{"formula": "K2NaScAs2", "sg": "#72", "xc": "HSE06", "theoretical lowest direct bandgap [eV]": 2.06, "theoretical Eg (with SOC) [eV]": 1.90}
{"formula": "Bi6IrO12", "sg": "#148", "xc": "r²SCAN", "elastic constant C11 [GPa]": 108, "elastic constant C12 [GPa]": 53.3, "elastic constant C13 [GPa]": 47.1, "elastic constant C33 [GPa]": 192, "elastic constant C44 [GPa]": 25.5, "elastic constant C14 [GPa]": 14.8}
{"formula": "Ca2Co2SiC", "sg": "#71", "xc": "r²SCAN", "elastic constant C11 [GPa]": 210, "elastic constant C12 [GPa]": 87.0, "elastic constant C13 [GPa]": 39.2, "elastic constant C22 [GPa]": 319, "elastic constant C23 [GPa]": 19.5, "elastic constant C33 [GPa]": 139}
{"formula": "YGeSi", "sg": "#63", "xc": "r²SCAN", "ρλ along the worst axis [×10⁻¹⁶ Ω m²]": 37.8}
{"formula": "YMgNi10", "sg": "#47", "xc": "r²SCAN", "plasma frequency [eV]": 4.10, "Fermi-surface rms average of vF [×10⁵ m/s]": 3.22, "ρ·λ [×10⁻¹⁶ Ω m²]": 11.2, "lowest free-carrier plasma energy [eV]": 3.83, "ωp,max [eV]": 4.33, "electrical resistivity times electron mean free path (ρ·λ) for transport along the best axis [×10⁻¹⁶ Ω m²]": 9.10}
{"formula": "CrSO4·3H2O", "sg": "#9", "xc": "r2SCAN+U", "elastic constant C44 [GPa]": 10.4, "elastic constant C55 [GPa]": 21.3, "elastic constant C66 [GPa]": 18.2, "elastic constant C15 [GPa]": -4.0, "elastic constant C25 [GPa]": -1.3, "elastic constant C35 [GPa]": -13.0}
{"formula": "YIr2Al9", "sg": "I41/amd", "xc": "r²SCAN", "ΔHf [eV per atom]": -0.60}
{"formula": "C3H7NO", "sg": "P-1", "xc": "r2SCAN+rVV10", "⟨q_Bader⟩(C) [e]": 0.71, "⟨q_Bader⟩(H) [e]": 0.06, "⟨q_Bader⟩(O) [e]": -1.26, "⟨q_Bader⟩(N) [e]": -1.30}